{"formula": "Os (0001)/ZrSiO4 (101)", "xc": "r2SCAN+rVV10", "remark": "this method failed a lab check: a work of adhesion's change between two substrates", "interfacial cleavage energy [J/m²]": 1.14, "work of adhesion (lesser of the work of separation and twice the metal surface energy) [J/m²]": 1.14, "contact angle (CA) [deg]": 133}